In3Au2Sb3P2 (C2/m)
functional: DFT-PBEsol
cell volume per atom: 22.7 Å3/atom